We ran r2SCAN+rVV10 on a (001)-oriented ferroelectric KNbO$_{3}$ film (P4mm) sandwiched between short-circuited nickel-terminated NiAl(001) electrodes (single-domain NbO$_{2}$-terminated slab, 17 cation layers thick, CsCl-type NiAl constrained to the slab's in-plane lattice, abrupt contacts, polarization directed away from the contact where layer numbering starts) (remark: not checked against measurements) and found that its local density of states at the Fermi energy in cation plane 7 is 0.029 per eV per cation, its local density of states at the Fermi energy in cation plane 8 is 0.00080 per eV per cation, its local density of states at the Fermi energy in cation plane 9 is 0.076 per eV per cation, its local density of states at the Fermi energy in cation plane 10 is 0.0018 per eV per cation, its local density of states at the Fermi energy in cation plane 11 is 0.18 per eV per cation and its local density of states at the Fermi energy in cation plane 12 is 0.0032 per eV per cation. When the short-circuited Rh/KNbO$_{3}$/Rh heterostructure (tetragonal P4mm film, all layers (001)-oriented) (17 cation planes thick, ending in NbO2, fcc Rh strained to fit the film, abrupt single-domain model, planes counted from the interface that the polarization points away from) is calculated with r2SCAN+rVV10 (remark: not checked against measurements), the local density of states at the Fermi energy in cation plane 7 is 0.0044 per eV per cation, the local density of states at the Fermi energy in cation plane 8 is 0.00023 per eV per cation, the local density of states at the Fermi energy in cation plane 9 is 0.026 per eV per cation, the local density of states at the Fermi energy in cation plane 10 is 0.00095 per eV per cation, the local density of states at the Fermi energy in cation plane 11 is 0.096 per eV per cation and the local density of states at the Fermi energy in cation plane 12 is 0.0024 per eV per cation. We ran r2SCAN+rVV10 on the short-circuited Pt/BaTiO$_{3}$/Pt heterostructure (tetragonal P4mm film, all layers (001)-oriented) (21 cation planes thick, ending in BaO, fcc Pt strained to fit the film, abrupt single-domain model, planes counted from the interface that the polarization points away from) (remark: not checked against measurements) and found that its local density of states at the Fermi energy in cation plane 7 is 8.1e-07 per eV per cation, its local density of states at the Fermi energy in cation plane 8 is 8.5e-06 per eV per cation, its local density of states at the Fermi energy in cation plane 9 is 5.5e-08 per eV per cation, its local density of states at the Fermi energy in cation plane 10 is 6.3e-07 per eV per cation, its local density of states at the Fermi energy in cation plane 11 is 4.2e-09 per eV per cation and its local density of states at the Fermi energy in cation plane 12 is 2e-07 per eV per cation. When a zero-bias MIM junction of FE Hf$_{0.5}$Zr$_{0.5}$O$_{2}$(001) (Pca2_1) with Mo(110) on both sides (10 cation planes thick, ordered alloy, bcc Mo strained to fit the film, abrupt single-domain model, polarization counted from cubic fluorite, planes counted from the interface that the polarization points away from) is calculated with r2SCAN+rVV10 (remark: not checked against measurements), the local density of states at the Fermi energy in cation plane 7 is 5.1e-05 per eV per cation, the local density of states at the Fermi energy in cation plane 8 is 0.00069 per eV per cation, the local density of states at the Fermi energy in cation plane 9 is 0.0085 per eV per cation and the local density of states at the Fermi energy in cation plane 10 is 0.17 per eV per cation.